[r2SCAN-L] CoAu₃ (I4/mmm) (remark: not the ground state; doubtful: it includes the strain energy of another functional's geometry): E_f = 0.23 eV/atom